DFT results

1. 4H-silicon carbide (space group No. 186), complex of substitutional Al on the Si site and substitutional Mg on the Si site, 4H polytype, charge 0, spin 3/2, on the hexagonal site of Si and the quasi-cubic site of Si, about Cs symmetry, nucleus: C with 3 Si at 1.85 Å and 1 Al at 1.99 Å, 3.03 Å from the atom with the most spin: DD-PBE0 on HSE06 geometries A_iso(¹³C) 5.24 MHz, ¹³C anisotropic hyperfine parameter b (A∥ = a + 2b) 2.65 MHz, Voronoi spin population of the atom 0.077 electrons